Computed values

Formula; Symmetry; System; Theory; Result; expt.
ScMg2Sn; P4/mmm, no. 123; -; r²SCAN; "reflectance (450 nm) 55 %; reflectance (550 nm) 52 %; reflectance (633 nm) 50 %; reflectance (650 nm) 50 %"; -
ScMg2Ag2; Cmmm, no. 65; -; r²SCAN; "reflectance (450 nm) 61 %; reflectance (550 nm) 58 %; reflectance (633 nm) 56 %; reflectance (650 nm) 56 %"; -
LiGeN; P63mc; -; r2SCAN+rVV10; "electron density of states mass 1.1 m_e; effective density of conduction states at 300 K 2.9e+19 per cm³; distance to the next conduction band 0.56 eV; hole mass 0.92 m_e; hole density of states mass 6.3 m_e; effective density of valence states at 300 K 4e+20 per cm³"; -
Hg-1223 (Hg1223); -; -; r²SCAN; "Neel temperature 211 K; mean field temperature 373 K; Curie Weiss temperature -331 K; magnon bandwidth 558 meV; fastest magnon speed 150 km/s; slowest magnon speed 9.1 km/s"; -
Bi4MgTe7; P-3m1, no. 164; -; r2SCAN+rVV10; bulk modulus 31 GPa; -
lithium monouranate; Pnma, no. 62; -; r2SCAN shifted to the HSE06 gap+SOC; "refractive index at long wavelengths 2.00; electronic permittivity 4.02; refractive index at 589 nm 2.06; birefringence at long wavelengths 0.016; birefringence at 589 nm 0.004; Abbe number 24"; -
LaMgAuZn2; Imm2, no. 44; -; r²SCAN; "reflectance (450 nm) 50 %; reflectance (550 nm) 65 %; reflectance (633 nm) 64 %; reflectance (650 nm) 65 %"; -
Ca2Pt3AgZn4; P-4m2, no. 115; -; r²SCAN; "interband ε2 (0.5 eV) 82; interband ε2 (0.75 eV) 75; interband ε2 (1 eV) 41; interband ε2 (1.25 eV) 25; interband ε2 (1.5 eV) 21; interband ε2 (2 eV) 16"; -
Ge2SbO6; C2/c; -; r²SCAN; "plasma frequency 1.31 eV; rms Fermi velocity 3.29 ×10⁵ m/s; resistivity times mean free path 95.3 ×10⁻¹⁶ Ω m²; lowest plasma frequency 0.95 eV; highest plasma frequency 1.72 eV; resistivity times mean free path along best axis 57.9 ×10⁻¹⁶ Ω m²"; -
SrZnGe2; Cmcm, no. 63; -; r²SCAN; "interband ε2 (3 eV) 14; interband ε2 (5 eV) 7.7"; -
Y2Pd3AgSi4; P-4m2, no. 115; -; r²SCAN; "interband ε2 (3 eV) 10; interband ε2 (5 eV) 7.3"; -
SrAgF6; P-1; -; r²SCAN; computed band gap 0.64 eV; -
C13H10ClN3O3; P-1, no. 2; -; r2SCAN+rVV10; distance to the next valence band 0.03 eV; -
LaGd3O4Cl4; Amm2, no. 38; -; HSE; computed least direct gap 5.95 eV; -
Ti6NiZn5; Immm, no. 71; -; r²SCAN; "states at the Fermi level per eV per atom of its element (Ti 3d) 0.85; states at the Fermi level per eV per atom of its element (Ni 3d) 0.31; states at the Fermi level per eV per atom of its element (Zn 3d) 0.012"; -
La3IrSn3; C2/m, no. 12; Mössbauer hyperfine parameters of 119Sn; r²SCAN; mean isomer shift against CaSnO3 or SnO2 1.89 mm/s; -
C8H16CoO12; P-1, no. 2; -; r2SCAN+U+rVV10; "Neel temperature 0.074 K; mean field temperature 0.65 K; Curie Weiss temperature -0.65 K; magnon bandwidth 0.10 meV; fastest magnon speed 0.050 km/s"; -
InPuCl4; C2/c, no. 15; -; r2SCAN+rVV10; "electron mass (along b) 5.8 m_e; electron mass (at 2° from c) 7.1 m_e; electron mass (at 2° from the normal to the bc plane) 36 m_e"; -
AgPS3; P4_2/mnm, no. 136; -; r2SCAN+rVV10; electron effective mass 3.20 m_e; -
WPd7Pt4; P-1, no. 2; -; r²SCAN; "plasma frequency 3.63 eV; rms Fermi velocity 2.90 ×10⁵ m/s; resistivity times mean free path 12.7 ×10⁻¹⁶ Ω m²; lowest plasma frequency 3.08 eV; highest plasma frequency 4.18 eV; resistivity times mean free path along best axis 10.4 ×10⁻¹⁶ Ω m²"; -
Mg4Ag2Zn2Ga; P-1, no. 2; -; r²SCAN; states at the Fermi level 0.23 per eV per atom; -
SrIn2P2; P63/mmc; -; r2SCAN+rVV10; "electron mass (in the ab plane) 0.14 m_e; electron mass (along c) 0.095 m_e"; -
V2CoPt2; C2/m; -; r²SCAN; "quadrupole coupling size (Co) 60.0 MHz; highest NQR line (Co) 12.1 MHz"; -
AlCl3; C2/m; -; r2SCAN+rVV10; "shear modulus 14.4 GPa; Young's modulus 36.0 GPa; Poisson ratio 0.25; density 2.51 g/cm³; hydrostatic bulk modulus 19.8 GPa; universal anisotropy index 4.6"; density = 2.48 g/cm³ (298 K)
FrAuCl4; C2/c, no. 15; -; r2SCAN+rVV10; "electrons per atom (filled shells, Au 5d) 9.0; band centre from the valence band top (filled shells, Au 5d) -3.56 eV; electrons per atom (filled shells, Cl 3p) 5.4; band centre from the valence band top (filled shells, Cl 3p) -1.51 eV"; -
Sc3In2; R-3m, no. 166; -; r²SCAN; "elastic constant (C11) 143 GPa; elastic constant (C12) 43.6 GPa; elastic constant (C13) 34.6 GPa; elastic constant (C33) 124 GPa; elastic constant (C44) 45.2 GPa; elastic constant (C14) -26.8 GPa"; -
CsFeMoF6; Imma, no. 74; -; r2SCAN+U; formation energy -2.81 eV/atom; -
HgSnGeO5; C2/c, no. 15; -; r²SCAN; "electron mass (along b) 0.24 m_e; electron mass (at 10° from [101]) 0.29 m_e; electron mass (at 7° from [10−1]) 0.35 m_e"; -
BaAgAs; P6_3/mmc, no. 194; -; r2SCAN+rVV10; "field gradient Vzz (As) -10.8 ×10²¹ V/m²; field gradient's asymmetry (As) 0.00; quadrupole coupling size (As) 81.5 MHz; highest NQR line (As) 40.7 MHz"; -
CoNi; C2/m, no. 12; -; r²SCAN; "quadrupole coupling size (Ni) 2.43 MHz; highest NQR line (Ni) 1.35 MHz"; -
C13H18N2O4S; P-1, no. 2; -; r2SCAN+SOC; "valence spin splitting 0.00 meV; valence spin splitting coefficient α 0.00 eV Å; conduction spin splitting 0.00 meV; conduction spin splitting coefficient α 0.00 eV Å"; -
C5H4CuNS; C2/c; -; r2SCAN+SOC; "valence spin splitting 0.00 meV; valence spin splitting coefficient α 0.00 eV Å; conduction spin splitting 0.00 meV; conduction spin splitting coefficient α 0.00 eV Å"; -